DFT results

## Ba$_{2}$Ti$_{2}$Fe$_{2}$As$_{4}$O (space group No. 139)
r2SCAN results
net moment: 0.11 μB per atom

## NaCuAsO$_{4}$ (space group No. 14)
r2SCAN results
net moment: 0.00 μB per atom

## Ag$_{14}$Mn$_{2}$Te$_{9}$ (space group No. 2)
r²SCAN+rVV10 results
net moment: 0.00 μB per atom

## V$_{6}$Mn$_{7}$ (space group No. 166)
r2SCAN results
net moment: 0.49 μB per atom